Simulation summary

According to r2SCAN on r2SCAN+rVV10 geometries, a surface Al atom (bonded to 3 N and F; 1.8 Å below the adsorbate-free surface's top heavy atom) beside intact adsorbed HCl on AlN(0001) slab with three F adatoms per four first-layer Al atoms (coverage = 1.00/nm2) (remark: the slab has an unscreened polarization field; at best metastable, as a reacted form is lower; a bond of the surface opens) has a Bader charge of Al (ground state) of 2.42 e and a Bader charge of Al (with the core hole, counting its charge) of 2.65 e.

At the r2SCAN on r2SCAN+rVV10 geometries level, a surface Al atom (bonded to 3 O, and to Cl of the adsorbate; 0.2 Å below the adsorbate-free surface's top heavy atom) beside intact adsorbed BCl3 on clean amorphous Al₂O₃ surface (coverage = 0.90/nm2) (remark: one small patch, and a learned potential made the glass; at best metastable, as a reacted form is lower; a bond of the surface opens) shows a Bader charge of Al (ground state) of 2.46 e and a Bader charge of Al (with the core hole, counting its charge) of 2.85 e.

At the r2SCAN on r2SCAN+rVV10 geometries level, a surface Al atom (bonded to 8 Al, and to Sn of the adsorbate; 0.1 Å above the adsorbate-free surface's top heavy atom; one of 2 alike) beside reacted Sn(NMe2)4 (split into C6H18N3Sn (on Al) and C2H6N (on Al)) on bare Al(111) slab (coverage = 0.91/nm2) (remark: other products may be lower) shows a Bader charge of Al (ground state) of 0.18 e, a Bader charge of Al (with the core hole, counting its charge) of -1.35 e and a range of the initial-state Al 2p3/2 shifts over the like atoms (highest less lowest) of 0.10 eV.